Computed values

According to rev-vdW-DF2, surface-bound CCHCHCHCC on (210)-oriented TiSi (silicon termination, axial lengths b < c < a) (remark: this method missed its lab check) has a formation energy relative to CH4(g) and H2(g) of 7.34 eV.
According to rev-vdW-DF2 on r²SCAN+rVV10 geometries, the reaction Si-O + HF → Si-F + H-O of one molecule with one Si-O bond in borosilicate glass with an atomic ratio B:Si = 4:15 (modeled as Si30B8O72) (at one 1.62 Å bond picked for a low transition state, with the attacked Si bonded to 4 O, and the leaving O to 2 Si at an angle of 130° to the bond) (remark: not checked against measurements; the glass is a bond-switching model) has an E(pre-reaction complex) − E(empty glass) − E(free molecule) of -0.39 eV.
At the PBEsol + harmonic transition-state theory on rescaled r²SCAN geometries and vibrations level, H migration by the interstitial mechanism in Ru (P63/mmc) (no tunneling, in the fastest direction, along [001], under 1 bar of H2, as if the solution stayed dilute and no compound formed) (remark: the same calculation in r2SCAN missed its lab check on activation energies) shows a log₁₀ of the permeability Φ (atoms m⁻¹ s⁻¹) at 100 °C of 9.2, a log₁₀ of the permeability Φ (atoms m⁻¹ s⁻¹) at 400 °C of 13.6 and a log₁₀ of the permeability Φ (atoms m⁻¹ s⁻¹) at 800 °C of 15.7.
According to r²SCAN+rVV10, a fully strained (unrelaxed in-plane) epitaxial Cu layer on Ag(111) (2 monolayers) has an electronic work function (EWF) of 4.45 eV, a d_min between first-ML atoms and substrate Ag of 2.67 angstrom, a q_Bader per atom (first layer) of 0.08 e, an unsigned Hirshfeld spin moment per atom in the outermost layer of 0.00 μB and a first moment of the top layer's d-projected DOS relative to EF of -2.14 eV.
According to ωB97M-V//ωB97X-D3(BJ), the product complex of the gas-phase ligand exchange SiH3N(CH3)2 + Zn(C2H5)2 → SiH2(CH2CH3)(N(CH3)2) + ZnH(C2H5) (singlet) (remark: not checked against measurements) has a relative enthalpy ΔH at 298 K (isolated reactants taken as zero) of -73.9 kJ mol⁻¹.
At the LDA level, (Al, Ta)-codoped t-HfO2 (P42/nmc) with dopants on 6.25% and 6.25% of cation sites, respectively (clamped to the polar phase's (001) plane at -2% biaxial strain, in its own lowest orientation, one quasi-random Hf28Al2Ta2O64 cell) (remark: not checked against measurements; the tetragonal cell is distorted, and is tetragonal only on average) shows a shortest pseudocubic lattice parameter of 4.842 angstrom, an intermediate axis length of the pseudocubic unit cell of 5.075 angstrom and a length of the longest pseudocubic cell edge of 5.183 angstrom.
At the rev-vdW-DF2 level, Al(N(CH3)2)2(acac) adsorbed on Al-terminated RuAl(100) (acac: acetylacetonate) (remark: this method missed its lab check on binding energies) shows a harmonic free energy of adsorption at 10 Pa and 200 °C of -1.66 eV, a harmonic free energy of adsorption at 10 Pa and 300 °C of -1.30 eV and a harmonic free energy of adsorption at 10 Pa and 400 °C of -0.94 eV.
At the HSE06 on r²SCAN geometries level, an In atom (bonded to 7 O; to 6 O without the defect; 2.94 Å from the defect) at interstitial H (charge -1; as a hydroxyl; nearest metals Ga at 2.3 Å, In at 2.5 Å, In at 2.7 Å, In at 2.7 Å and In at 2.9 Å) in amorphous In-Ga oxide (In:Ga = 1:1) (remark: such values missed their lab check, which had only other elements; a learned potential made the glass; metals trap two of the electrons, and in HSE06 such forms are almost never as stable as charge +1) shows a quadrupole coupling constant C_Q of ¹¹⁵In of 250 MHz.